Computed values

formula & case & method & remark & result \\
\hline
V_O–NH complex near the a-SiO$_{2}$/β-Ga$_{2}$O$_{3}$($\bar{2}$01) interface & β-Ga$_{2}$O$_{3}$, d = 1.0 Å from interface 1 & HISS & one site in one model; a metastable level in HSE06; the passivant doesn't stay bonded at the defect; includes a wider rearrangement of the stack; an unsure charge correction; the same calculation in HSE06 missed its lab check & (+6/+5) defect level above E$_{V}$ of β-Ga$_{2}$O$_{3}$ 2.23 eV; (+5/+4) defect level above E$_{V}$ of β-Ga$_{2}$O$_{3}$ 4.42 eV \\
O vacancy with added H near the interface of amorphous Al$_{2}$O$_{3}$ on β-Ga$_{2}$O$_{3}$($\bar{2}$01) & β-Ga$_{2}$O$_{3}$, d = 6.0 Å from interface 1 & TASK & one site in one model; the passivant doesn't stay bonded at the defect; its depth differs with its charge; the same calculation in HSE06 missed its lab check & (+3/+1) defect level above E$_{V}$ of β-Ga$_{2}$O$_{3}$ 1.58 eV \\